AgZr₂ [I4/mmm], (001) in-plane biaxial strain of +1.5%, no out-of-plane cell relaxation
functional: AM05
electronic DOS in a window of about ±0.2 eV centered on the Fermi energy: 0.600 states/eV per atom
average Fermi velocity: 4.093 10⁵ m/s
E(ε) − E(0): 5.893 meV atom⁻¹
mean in-plane stress (negative in compression): 3.220 GPa

AuGa2 [Fm-3m]
functional: PBEsol
bulk modulus: 87 GPa